Computed values

LAK on r2SCAN geometries gives an O atom (bonded to 1 In and 2 Ga; 3.84 Å from the defect) at an O vacancy holding one H (charge +1; as H on metal; the missing O was bonded to 1 In and 3 Zn; nearest metals Zn at 1.9 Å, Zn at 1.9 Å, Zn at 2.3 Å, In at 2.4 Å and Ga at 3.6 Å) in amorphous InGaZnO4 (cooled at 270 K/ps) (remark: such values missed their lab check; a learned potential made the glass) a ¹⁷O quadrupolar coupling constant C_Q of 5.18 MHz.